optB88-vdW//rev-vdW-DF2 predicts that C2H6 on Mo(111) (remark: the same calculation in rev-vdW-DF2 missed its lab check) has an adsorption energy ΔE_ads (exothermic negative) of -0.33 eV and a formation energy (reference species: CH4(g), H2(g)) of 0.38 eV.